formula & space group & system & method & remark & electron band mass [m_0] \\
\hline
Y₆TaNbO₁₄ & C2/m & biaxial ε∥ = +0.75%, (010) plane & DFT (PBE) & doubtful & 2.56 \\